When ordered Ta₀.₆Nb₀.₄C in Immm is calculated with r2SCAN-L (remark: doubtful: it includes the strain energy of another functional's geometry), the energy of formation is -0.68 eV/atom.
When YHgPb in P6₃mc is calculated with OFR2 (remark: doubtful: it includes the strain energy of another functional's geometry), the energy of formation is -0.38 eV/atom.
In the lab, WO3 (P21/c) shows a formation enthalpy of -200.84 kcal/mol (298 K). We ran DFT (r2SCAN) on WO₃ in R3̄c and found that its energy of formation is -2.28 eV/atom.
We ran DFT (r2SCAN) on FeCo3Si2 in C2/m (C2/m order with 41% unlike pairs) (remark: doubtful) and found that its energy of formation is -0.26 eV/atom.
We ran DFT (r2SCAN) on ZrCo2Al in Pm-3m (remark: doubtful) and found that its energy of formation is -0.39 eV/atom.
We ran DFT (r2SCAN) on CO₂ in P4₂/mnm (initially P42/mnm) (remark: doubtful: it includes the strain energy of another functional's geometry) and found that its energy of formation is -1.39 eV/atom.
When Hf₆HgBi₂ in P6̄2m is calculated with DFT (PBEsol), the energy of formation is -0.15 eV/atom.
We ran DFT (PBEsol) on Lu₃Ta₂N₅O₂ in I4/mmm and found that its energy of formation is -1.80 eV/atom.
We ran hybrid DFT (HSE06) on Ru₄Pt₂NiAl₇ in C2/m (remark: doubtful: it includes the strain energy of another functional's geometry) and found that its energy of formation is -1.04 eV/atom.
We ran r2SCAN+D3(BJ) on Sb2AsS2 in C2/m and found that its energy of formation is -0.26 eV/atom.
We ran DFT (PBEsol) on AgBiOSe in P4/nmm and found that its energy of formation is -0.69 eV/atom.
When Pb₄Hf₃O₁₀ in I4/mmm is calculated with DFT (r2SCAN), the energy of formation is -2.61 eV/atom.